Computed values

Task: estimate the rVV10 result for magnesium gallium selenide (MgGa$_{2}$Se$_{4}$) (R-3m, no. 166).
Answer: average volume per atom 25.1 Å3/atom

Task: estimate the DFT-r2SCAN result for Ga3PAsSb (P3m1).
Answer: average volume per atom 23.9 Å3/atom

Q: What does rMS-RPBEl give for Nb$_{2}$WAl intermetallic (P4/mmm, no. 123)?
A: The average volume per atom is 16.8 Å3/atom.

Q: What does vdW-DF2 give for VMoSi3Ge (Cm) (+1.5% biaxial strain in the (100) plane)?
A: The average volume per atom is 15.1 Å3/atom.

Task: estimate the DFT-r2SCAN result for Ti2Ni3Al (P4/mmm).
Answer: average volume per atom 12.9 Å3/atom

Q: What does PET-OMat-S (machine-learned potential) give for Sn$_{2}$Cu intermetallic (I4/mcm, no. 140)?
A: The average volume per atom is 21.2 Å3/atom.

Q: What does PET-OMat-S (machine-learned potential) give for beryllium cadmium telluride (Be$_{5}$CdTe$_{6}$) (P31m, no. 157)?
A: The average volume per atom is 24.6 Å3/atom.

Task: estimate the DFT-PBEsol result for LaLuAg$_{2}$Cu$_{2}$Zn$_{6}$ (Imm2, no. 44) (+1.6% biaxial strain in the (010) plane).
Answer: average volume per atom 17.1 Å3/atom